Formula; Case; Functional; Remark; Core-level Cu 2p3/2 binding energy (from the Fermi level, calibrated to one measured line) [eV]; Core-level Cu 2p3/2 binding-energy shift (relative to the substrate's own line) [eV]
Cu(111) (clean surface); "surface Cu atom (bonded to 9 Cu, and to Cl of the adsorbate; 0.1 Å above the adsorbate-free surface's top heavy atom; one of 6 alike) beside the adsorbed product of the step SiH2Cl* → SiH2* + Cl* (earlier: SiH2Cl2 dissociates at its bond to Cl), at a coverage of 1.14/nm²"; RPBE ΔSCF on r2SCAN+rVV10 geometries; "its lab check passed, but had no case like this; the product may have lower forms"; 932.55; -0.26